| Crystal | Space group | System | expt. | Method | Remark | Result |
|---|---|---|---|---|---|---|
| cubic BaZrO3 | Pm-3m | Ba and Zr on each other's sites, charge: 0 | - | r2SCAN meta-GGA | - | formation energy of a close antisite pair 6.32 eV |
| ordered Hf0.5Zr0.5O2 | No. 2 | - | - | r2SCAN with HSE06 band edges | only lower bounds | p-type pinning level above the valence band edge 0.99 eV; n-type doping limit below the CBM -0.26 eV |
| ZnGa2GeN4 | No. 121 | Li-for-Zn substitution | - | r2SCAN with HSE06 band edges | further charges may be stable | free-to-bound emission linewidth at room temperature (electron capture in charge state 0) 0.51 eV |
| NiRuGa2 (111) | No. 123 | NiRuGa2-terminated, with NiRuGa2 beneath | - | r2SCAN meta-GGA | - | directionally averaged tensile surface stress 4.4 N/m |
| Mo3Co2N | P4132 | dilute Ni solute | - | r2SCAN meta-GGA | it replaces Co; with a chemical potential of 0.0 eV for the replaced atom | E_sol relative to the pure solute element -0.38 eV |
| AlAs0.255Sb0.745 | No. 216 | randomly substituted solid solution | - | HSE06 hybrid DFT | - | calculated Eg 1.73 eV |
| AuBrCl | P21/c | - | - | r2SCAN+rVV10 | - | formation energy per atom -0.25 eV per atom |
| orthorhombic-I ZrO2 | Pbca | N on O's site, site 8c at 0.0 0.02 0.74, in the growth that favours it most | - | r2SCAN with HSE06 band edges | further charges may be stable | defect formation energy at mid-gap 1.38 eV |
| Cu2CdGeSe3S | No. 8 | Sb-for-Ge substitution | - | r2SCAN with HSE06 band edges | - | (+/0) CTL above the VBM 0.77 eV; donor ionization energy (+/0) 0.25 eV |
| C9H21P | No. 2 | H vacancy, Wyckoff 2i, x = 0.21, y = 0.45, z = 0.49, at equilibrium with the decomposition phases | - | r2SCAN+rVV10 with HSE06 band edges | - | defect formation energy at mid-gap 1.50 eV |
| Si2N2O | Cmc21 | F on O's site next to interstitial H | - | PBE0 | - | pairing energy (energy cost of separating the pair) for F_O^+ + H_i^+ → (F_O–H_i)^2+ -0.92 eV; pairing energy (energy cost of separating the pair) for F_O^- + H_i^- → (F_O–H_i)^2- 0.19 eV |
| ZnGa3ON3 | No. 1 | Mn-for-Zn substitution, Wyckoff position 1a at (0.49, 0.5, 0.5), chemical potentials set by the host's decomposition phases | - | r2SCAN with HSE06 band edges | - | defect formation energy at mid-gap 0.29 eV |
| Ga0.246Al0.754P | No. 216 | randomly substituted solid solution | - | HSE06 hybrid DFT | - | calculated Eg 2.28 eV |
| LaAg2 | Imma | (001) surface, ending in 2 Ag over La | - | r2SCAN meta-GGA | - | surface energy σ 1.01 J m⁻² |
| MnGe2I6 | No. 162 | - | - | r2SCAN+U+rVV10 | - | electron affinity EEA of the free-standing monolayer 3.29 eV; net magnetisation M of the isolated layer 5 μB per formula unit; layer thickness between outermost atomic planes 3.43 Å; lattice strain on going from bulk to free-standing monolayer 0.0 %; interlayer distance in the bulk crystal 6.87 Å; shortest interlayer contact 4.18 Å |
| BaGeSiS4 | No. 11 | La-for-Ba substitution, in the growth limit that most favours this defect | - | r2SCAN+rVV10 with HSE06 band edges | further charges may be stable | E_form at the VBM (q = +1) -0.83 eV |
| orthorhombic tritantalum pentanitride | - | F-for-N substitution, 8f (0, 0.05, 0.12) | - | HSE06 hybrid DFT | further charges may be stable | (2+/+) CTL above the VBM 2.22 eV; (2+/+) CTL below the CBM 0.01 eV; (+/0) CTL above the VBM 2.24 eV; donor ionization energy (+/0) 0.00 eV |
| PbAs2O6 | No. 162 | W-for-As substitution | - | HSE06 hybrid DFT | - | (+/0) CTL above the VBM 2.10 eV; donor ionization energy (+/0) 1.76 eV; acceptor ionization energy (0/-) 3.67 eV; (0/-) CTL below the CBM 0.19 eV |
| Mg2NF | No. 141 | - | density = 3.07 g/cm³ (tetragonal, X-ray density, powder X-ray diffraction) | r2SCAN meta-GGA | - | energy above hull (E_hull) 4 meV per atom; atomisation energy per atom 4.29 eV per atom; density 3.10 g/cc |
| Na2CuH3 | No. 64 | Mg-for-Cu substitution | - | r2SCAN with HSE06 band edges | - | zero-phonon line (ZPL) for hole capture at q = 0 2.65 eV; Franck–Condon shift for hole capture at charge 0 0.93 eV; average vibrational quantum for hole capture by a center of charge 0 104 meV; lower bound on the HR factor for hole capture at charge 0 8.9; classical hole capture barrier (q = 0) 0.79 eV; emission peak energy for radiative hole capture in charge state 0 1.72 eV |
| MgSn2O3 | Pnma | In on Sn's site, site 4c at 0.27 0.25 0.5 | - | r2SCAN with HSE06 band edges | further charges may be stable | number of unpaired electrons in the 0 charge state 1; number of unpaired electrons in the -1 charge state 0.00 |
| pyrite-type RuS2 | Pa-3 | O on S's site | - | r2SCAN with HSE06 band edges | - | (2+/0) CTL above the VBM 0.20 eV; (2+/0) CTL below the CBM 1.53 eV |
| Ce2Pt2In (201) | No. 127 | terminated by a half layer of In, with Ce beneath | - | r2SCAN meta-GGA | - | directionally averaged tensile surface stress 0.8 N/m |
| Cd3Te2Se | No. 9 | - | - | r2SCAN+rVV10 with HSE06 band edges | - | p-type pinning level above the valence band edge -0.18 eV; n-type doping limit below the CBM -0.52 eV |